Simulation summary

With RPBE//r2SCAN+rVV10, we obtain for WF6 adsorbed on TiN(100) (clean surface) (1.16 nm² of surface per supercell) (remark: not checked against measurements) a molecular adsorption energy (negative if bound) of -1.33 eV.